Simulation summary

DFT (r2SCAN) predicts that CsNaMgO2 (space group C2/c) has an average high-frequency dielectric constant of 3.174 and a long-wavelength index of refraction (isotropic average) of 1.782. DFT-PBEsol gives CaS3 (space group Aea2) (-2.25% biaxial strain in the (001) plane, other dimensions held) (remark: doubtful) an average high-frequency dielectric constant of 7.332 and a long-wavelength index of refraction (isotropic average) of 2.708. DFT (r2SCAN) predicts that MgCdZnTe₃ (space group Imm2) has an average high-frequency dielectric constant of 6.630 and a long-wavelength index of refraction (isotropic average) of 2.575. DFT (r2SCAN) gives MgAg₂SnS₄ (space group I4̄2m) (remark: doubtful) an average high-frequency dielectric constant of 5.920 and a long-wavelength index of refraction (isotropic average) of 2.433. DFT (r2SCAN) gives CdZn₃SeTe₃ (space group Amm2) (under biaxial strain of +1% in the (010) plane, other dimensions fixed) (remark: doubtful) an average high-frequency dielectric constant of 7.543 and a long-wavelength index of refraction (isotropic average) of 2.746. BLYP predicts that ordered AlP₀.₄As₀.₆ (space group I4̄m2) has an average high-frequency dielectric constant of 8.490 and a long-wavelength index of refraction (isotropic average) of 2.914. DFT-PBEsol gives Pb₄ZnS₃Se₂ (space group I4mm) (remark: doubtful) an average high-frequency dielectric constant of 17.33 and a long-wavelength index of refraction (isotropic average) of 4.163. r2SCAN+D3(BJ)-ATM gives CdZn4S3Se2 (space group R3m) an average high-frequency dielectric constant of 5.822 and a long-wavelength index of refraction (isotropic average) of 2.413.